Computed values

PBEsol on HSE06 geometries gives Tc on Zn's site in wurtzite ZnO in P63mc (charge +3, spin 1, about C3v symmetry, nucleus: Tc with 5 O at 1.83 to 2.11 Å, part of the defect and with the most spin) (remark: transition-metal guests' couplings missed their lab check; the orbital term is left out, and may be large) an isotropic hyperfine coupling constant a_iso of ⁹⁹Tc of -217 MHz and a ⁹⁹Tc dipolar hyperfine constant b (A∥ = a + 2b) of 58.3 MHz.